Simulation summary

Task: estimate the DFT-r2SCAN result for TiFe₁₄Ga (Cmmm).
Answer: plasma energy 4.12 eV, RMS Fermi velocity 3.79 ×10⁵ m/s, ρ_0 × λ 12.9 ×10⁻¹⁶ Ω m², plasma frequency along the direction where it is lowest 3.99 eV, maximum plasma frequency 4.32 eV and ρλ along the most favorable axis 10.9 ×10⁻¹⁶ Ω m²

Task: estimate the r²SCAN+U result for CuNiPtO₄ (Imma).
Answer: modulus of the nickel nuclear quadrupole coupling e²Qq/h 6.42 MHz and highest pure quadrupole resonance frequency of nickel 3.21 MHz